Computed values

PW6B95-D3(BJ)//ωB97X-D3(BJ) predicts that gaseous Ni(CH2CHCH2)Br has a S–T gap (E_triplet − E_singlet) of 27.5 kJ/mol.
PBE0-D3(BJ)//ωB97X-D3(BJ) predicts that gaseous IrH(CH3)Cl3 (remark: a species has a lower, rearranged form; strong spin-orbit coupling is left out) has a S–T gap (E_triplet − E_singlet) of 8.5 kJ/mol.
PBE0-D3(BJ)//ωB97X-D3(BJ) gives gaseous NiH(GeH3)Cl2 (remark: spin-contaminated; a species has a lower, rearranged form) a S–T gap (E_triplet − E_singlet) of 9.9 kJ/mol.
r2SCAN-D4//ωB97X-D3(BJ) gives gaseous Rh(CH3O)3 a S–T gap (E_triplet − E_singlet) of 28.0 kJ/mol.